formula; space group; system; functional; result
CuAl; P2/m; (001) surface; r2SCAN; surface energy γ 0.85 J/m²
LiYS2; R-3m; P-for-S substitution; r2SCAN+rVV10, against HSE06's band edges; "donor ionization energy ΔE_D from the conduction band edge 2.21 eV; dopant acceptor ionization energy E_A − E_V 1.12 eV; deepest defect level measured from the nearest band edge 1.12 eV"